DFT results

With RPBE, we obtain for Ag3Pd/Pd(111) at −1% strain, 170 °C, 2 Pa a minimum exchange energy with the second layer of 0.15 eV and a barrier for the reaction of atomic oxygen with atomic hydrogen of 0.71 eV.

With RPBE, we obtain for Rh3In/Os(0001) at +2% strain, 110 °C, 10000 Pa a minimum exchange energy with the second layer of 1.20 eV and a barrier for the reaction of atomic oxygen with atomic hydrogen of 1.30 eV.

With VASP (RPBE), we obtain for platinum (111) held at 350 °C under a pressure of 100 Pa a minimum exchange energy with the second layer of 0.00 eV, an E$_{a}$(OH + H) of 0.69 eV and a log₁₀ of the cleaning time t$_{clean}$ in s of -1.82.

Calculations on osmium (0001) held at 25 °C under a pressure of 100 Pa with our DFT code (PBE) yield a minimum exchange energy with the second layer of 0.00 eV and an E$_{a}$(OH + H) of 0.79 eV.

Calculations on the Pt/Ru(0001) surface (T = 180 °C, p = 10000 Pa) with our DFT code (PBE) yield a minimum exchange energy with the second layer of 0.61 eV, a barrier for the reaction of atomic oxygen with atomic hydrogen of 0.67 eV, an E$_{a}$(OH + H) of 0.28 eV and a log₁₀ of the cleaning time t$_{clean}$ in s of -5.16.

With VASP (RPBE), we obtain for Cu3Rh/Rh(111) a minimum exchange energy with the second layer of 0.25 eV, a deviation of OH above the scaling line of -0.13 eV, an ORR overpotential η$_{ORR}$ of 1.36 V and a hydrogen overvoltage of 0.21 V.

Calculations on Pt$_{3}$Au on Pd(111) with VASP (RPBE) yield a minimum exchange energy with the second layer of -0.11 eV, an ORR overpotential η$_{ORR}$ of 0.643 V, a hydrogen overvoltage of 0.29 V and a dissolution potential of 1.17 V.

With RPBE, we obtain for the Cu/Ir/Ru(0001) surface strained by −0.2% and held at 190 °C a minimum exchange energy with the second layer of 1.03 eV and an adsorption energy (ΔE$_{ads}$) for CO of -0.754 eV.